DFT results

formula; space group; method; static ε_r
monoclinic Ba2ZnO3; C2/c, #15; hybrid DFT (HSE06); 19.6
orthorhombic Dy3GaO6; Cmc2_1, #36; hybrid DFT (HSE06); 13.5